Computed values

La$_\text{Ga}$ in zinc-blende GaSb was studied in r2SCAN+rVV10 with HSE06 band edges (remark: a charge may not be stable), where its highest stable charge equals 2 e and its lowest stable charge equals 0.00 e.

A C atom (in C7H9Ru; bonded to 2 H and 2 C) of the adsorbed product of the step O-H* + Ru(EtCp)(dmpd) → O-Ru(EtCp)* + Hdmpd (dmpd = 2,4-dimethylpentadienyl) on (101) surface of α-cristobalite SiO$_2$ with a single-silanol density of 4.9 nm⁻² (areal coverage of 0.61 per square nanometer) was studied in r2SCAN on r2SCAN+rVV10 geometries (remark: the product may have lower forms), where its Bader charge of C (ground state) equals 0.06 e, its Bader charge of C (with the core hole, counting its charge) equals -1.10 e and its adsorbate's gain of Bader electrons with the core hole (which overstates the charge transfer) equals 0.09.

Within LC-ωPBE-D3(BJ)/SMD//B3LYP-D4 with no outer waters, the displacement of 2 H$_2$O from [Sr(H$_2$O)$_9$]²⁺ by F⁻ to yield [SrF(H$_2$O)$_7$]⁺ in water (remark: the same calculation in ωB97M-V/SMD missed its lab check; the method's mean absolute error on like measurements is 8.8 log units) is found to have a log10 of the binding constant at 25 °C of 11.2.

an unsupported 5-cation-layer (111) slab cleaved from ferroelectric o-ZrO$_2$ (Pca21) (c-axis polarization, 1 HF added to each side of the slab, in-plane cell area 46 Å²) was studied in r2SCAN+rVV10 (remark: not checked against measurements; it may have no barrier to the lower form; only metastable), where its mean bond length in cation layer 1 (counted from the polarization's positive face) equals 2.116 Å, its mean bond length in cation layer 2 (counted from the polarization's positive face) equals 2.140 Å, its mean bond length in cation layer 3 (counted from the polarization's positive face) equals 2.139 Å, its mean bond length in cation layer 4 (counted from the polarization's positive face) equals 2.135 Å and its mean bond length in cation layer 5 (counted from the polarization's positive face) equals 2.120 Å.